First-principles data

compound; space group; case; theory; remark; result
rhombohedral TiZn; R-3m; -; MACE-MPA-0 (machine-learned potential); -; V/N 16.1 Å3/atom
rhombohedral MgZn3Se4; R-3m; -; PBE+D3(BJ); doubtful: it includes the strain energy of another functional's geometry; formation enthalpy -0.61 eV atom⁻¹
rhombohedral Zn2SnSiO6; R3; under biaxial strain of +1.6% in the (0001) plane; PBEsol; -; "direction-averaged hole mass m_h (harmonic mean) 2.333 m0; elastic strain energy 6.515 meV/atom; avg. in-plane stress (+ = tension) 6.600 GPa"
rhombohedral Ti2Si4C5; R-3m; -; rVV10; -; "length of lattice vector a 3.065 Å; unit cell dimension c 44.71 Å; density 3.672 g/cm³; mean nearest-neighbour distance 1.959 Å"